At the DFT-PBE level, the HfCoNiSi2(1 0 0) surface (space group I-4m2, no. 119) (5.6 Å thick layer) shows a mean nearest-neighbour distance of 2.334 angstrom, an extent of the slab's atomic coordinates along the surface normal of 4.200 angstrom and a shortest interatomic contact of 2.189 angstrom.

According to DFT-PBEsol, the (111) surface of fluorite-type CoSi2 (space group Fm-3m) (9.2 Å film) has a mean nearest-neighbour distance of 2.294 angstrom, an extent of the slab's atomic coordinates along the surface normal of 7.624 angstrom and a shortest interatomic contact of 2.279 angstrom.

At the DFT-PBEsol level, the (11-20) surface of InGaPAs (space group R3m) (6.1 Å film) shows a mean nearest-neighbour distance of 2.433 angstrom, an extent of the slab's atomic coordinates along the surface normal of 4.827 angstrom and a shortest interatomic contact of 2.348 angstrom.

According to DFT-PBE, the CsRbI2(11-20) surface (space group R-3m, no. 166) (8.1 Å thick layer) has a mean nearest-neighbour distance of 3.730 angstrom, an extent of the slab's atomic coordinates along the surface normal of 5.412 angstrom and a shortest interatomic contact of 3.660 angstrom.

According to DFT-PBE, the (010) surface of WZrSi2 (space group Pmc21) (20.0 Å film) has a mean nearest-neighbour distance of 2.535 angstrom, an extent of the slab's atomic coordinates along the surface normal of 18.91 angstrom and a shortest interatomic contact of 2.401 angstrom.

According to DFT-PBE, the TaRu2Al(1 1 0) surface (space group P4/mmm, no. 123) (8.8 Å thick layer) has a mean nearest-neighbour distance of 2.613 angstrom, an extent of the slab's atomic coordinates along the surface normal of 6.772 angstrom and a shortest interatomic contact of 2.561 angstrom.

According to DFT-PBEsol, the (010) surface of Zn5S2Se2Te (space group Imm2) (4.0 Å film) has a mean nearest-neighbour distance of 2.324 angstrom, an extent of the slab's atomic coordinates along the surface normal of 3.496 angstrom and a shortest interatomic contact of 2.226 angstrom.

According to DFT-PBEsol, the PtNiSi2(1 0 0) surface (space group Pmn21, no. 31) (7.0 Å thick layer) has a mean nearest-neighbour distance of 2.303 angstrom, an extent of the slab's atomic coordinates along the surface normal of 5.252 angstrom and a shortest interatomic contact of 2.229 angstrom.

According to DFT-PBEsol, the TaW2Mo3(0 1 0) surface (space group Cmm2, no. 35) (6.7 Å thick layer) has a mean nearest-neighbour distance of 2.683 angstrom, an extent of the slab's atomic coordinates along the surface normal of 4.672 angstrom and a shortest interatomic contact of 2.641 angstrom.

According to DFT-PBEsol, the Pt2Mo-type VNi2(0 0 1) surface (space group Immm, no. 71) (15.0 Å thick layer) has a mean nearest-neighbour distance of 2.473 angstrom, an extent of the slab's atomic coordinates along the surface normal of 13.64 angstrom and a shortest interatomic contact of 2.468 angstrom.

At the DFT-PBEsol level, the CSi7(11-20) surface (space group P3m1, no. 156) (3.6 Å thick layer) shows a mean nearest-neighbour distance of 2.105 angstrom, an extent of the slab's atomic coordinates along the surface normal of 2.503 angstrom and a shortest interatomic contact of 1.806 angstrom.

At the DFT-PBE level, the InGaSb2(11-20) surface (space group P3m1, no. 156) (6.8 Å thick layer) shows a mean nearest-neighbour distance of 2.729 angstrom, an extent of the slab's atomic coordinates along the surface normal of 5.185 angstrom and a shortest interatomic contact of 2.660 angstrom.

According to DFT-PBE, the NbNiAl2(1 0 0) surface (space group I-4m2, no. 119) (7.6 Å thick layer) has a mean nearest-neighbour distance of 2.532 angstrom, an extent of the slab's atomic coordinates along the surface normal of 6.130 angstrom and a shortest interatomic contact of 2.443 angstrom.

At the DFT-PBE level, the Ta3CN2(0 1 0) surface (space group Amm2, no. 38) (4.6 Å thick layer) shows a mean nearest-neighbour distance of 2.024 angstrom, an extent of the slab's atomic coordinates along the surface normal of 3.504 angstrom and a shortest interatomic contact of 1.997 angstrom.

According to PBE+D3(BJ), an ultrathin sheet of WMoTe4 (space group Pmn21, no. 31) (number of layers: 1) has a mean nearest-neighbour distance of 2.741 angstrom, a thickness between the outermost atoms of 4.171 angstrom, a length of lattice vector a of 3.435 angstrom and a lattice parameter b of 6.282 angstrom.

At the DFT-r2SCAN level, the cubic SrSi2(0 0 1) surface (4.9 Å thick layer) shows a mean nearest-neighbour distance of 2.609 angstrom, an extent of the slab's atomic coordinates along the surface normal of 3.501 angstrom and a shortest interatomic contact of 2.322 angstrom.

According to DFT-PBE, the SrAu2(11-20) surface (space group P6/mmm, no. 191) (7.2 Å thick layer) has a mean nearest-neighbour distance of 2.931 angstrom, an extent of the slab's atomic coordinates along the surface normal of 4.761 angstrom and a shortest interatomic contact of 2.758 angstrom.

According to DFT-PBE, the CoNi2Si6(11-20) surface (space group P-3m1, no. 164) (7.6 Å thick layer) has a mean nearest-neighbour distance of 2.321 angstrom, an extent of the slab's atomic coordinates along the surface normal of 5.848 angstrom and a shortest interatomic contact of 2.296 angstrom.

At the DFT-PBE level, the Ga3AlAs2Bi2(0 1 0) surface (space group Cm, no. 8) (10.8 Å thick layer) shows a mean nearest-neighbour distance of 2.558 angstrom, an extent of the slab's atomic coordinates along the surface normal of 9.442 angstrom and a shortest interatomic contact of 2.462 angstrom.

According to DFT-PBE, the (100) surface of LaCuOSe (space group P4/nmm) (4.1 Å film) has a mean nearest-neighbour distance of 2.354 angstrom, an extent of the slab's atomic coordinates along the surface normal of 3.060 angstrom and a shortest interatomic contact of 2.274 angstrom.

At the DFT-PBE level, the Cd5S4Se(11-20) surface (space group R3m, no. 160) (4.2 Å thick layer) shows a mean nearest-neighbour distance of 2.491 angstrom, an extent of the slab's atomic coordinates along the surface normal of 2.809 angstrom and a shortest interatomic contact of 2.475 angstrom.

According to DFT-PBEsol, the (100) surface of In3Ga2As4Sb (space group Imm2) (6.4 Å film) has a mean nearest-neighbour distance of 2.557 angstrom, an extent of the slab's atomic coordinates along the surface normal of 5.056 angstrom and a shortest interatomic contact of 2.451 angstrom.

According to DFT-PBEsol, the TaMo(1 0 0) surface (space group Cmmm, no. 65) (9.6 Å thick layer) has a mean nearest-neighbour distance of 2.672 angstrom, an extent of the slab's atomic coordinates along the surface normal of 7.870 angstrom and a shortest interatomic contact of 2.616 angstrom.

According to DFT-PBEsol, a thin film exposing the (100) face of InAl6 (thickness ≈ 14 Å, indexed as {221} in the underlying cubic cell, Zn substituted for the outermost Al) has a mean nearest-neighbour distance of 2.767 angstrom, a thickness between the outermost atoms of 13.36 angstrom and a substituent–host nearest-neighbor distance in the film of 2.626 angstrom.

At the DFT-PBE level, the ZrTiSi2(1 0 0) surface (space group Pmn21, no. 31) (5.6 Å thick layer) shows a mean nearest-neighbour distance of 2.503 angstrom, an extent of the slab's atomic coordinates along the surface normal of 3.919 angstrom and a shortest interatomic contact of 2.395 angstrom.

According to DFT-PBE, the RhCo(11-20) surface (space group P-6m2, no. 187) (6.6 Å thick layer) has a mean nearest-neighbour distance of 2.479 angstrom, an extent of the slab's atomic coordinates along the surface normal of 5.269 angstrom and a shortest interatomic contact of 2.397 angstrom.

According to DFT-PBEsol, the PtGe2(1 0 0) surface (space group Pnnm, no. 58) (11.5 Å thick layer) has a mean nearest-neighbour distance of 2.455 angstrom, an extent of the slab's atomic coordinates along the surface normal of 10.58 angstrom and a shortest interatomic contact of 2.442 angstrom.

At the DFT-PBE level, the Ti3Nb(1 0 0) surface (space group I4/mmm, no. 139) (8.0 Å thick layer) shows a mean nearest-neighbour distance of 2.729 angstrom, an extent of the slab's atomic coordinates along the surface normal of 5.779 angstrom and a shortest interatomic contact of 2.686 angstrom.

At the DFT-PBEsol level, the ScBS3(1 0 0) surface (space group I-4m2, no. 119) (6.8 Å thick layer) shows a mean nearest-neighbour distance of 2.064 angstrom, an extent of the slab's atomic coordinates along the surface normal of 8.295 angstrom and a shortest interatomic contact of 1.878 angstrom.

According to DFT-PBEsol, the marcasite-type RuTe2(0 1 0) surface (16.0 Å thick layer) has a mean nearest-neighbour distance of 2.582 angstrom, an extent of the slab's atomic coordinates along the surface normal of 14.52 angstrom and a shortest interatomic contact of 2.492 angstrom.

At the DFT-PBEsol level, the OsSbS(0 0 1) surface (space group P21/c, no. 14) (8.7 Å thick layer) shows a mean nearest-neighbour distance of 2.370 angstrom, an extent of the slab's atomic coordinates along the surface normal of 6.948 angstrom and a shortest interatomic contact of 2.250 angstrom.

According to DFT-PBE, the SnPb2S3(1 1 0) surface (space group I4/mmm, no. 139) (8.9 Å thick layer) has a mean nearest-neighbour distance of 2.866 angstrom, an extent of the slab's atomic coordinates along the surface normal of 5.801 angstrom and a shortest interatomic contact of 2.807 angstrom.